Ba$_{2}$CuMg (R3m, #160) | MACE-MPA-0 (machine-learned potential) | average volume per atom: 41.7 A^3/atom